{"compound": "orthorhombic Ni2Ge (dinickel germanide)", "space_group": "Pnma", "system": "-3% biaxial strain in the (100) plane", "method": "WC", "calculated E_gap [eV]": 0.00}
{"compound": "SnSi4C3Ge2", "space_group": "P3m1", "method": "DFT (PBE)", "calculated E_gap [eV]": 0.00}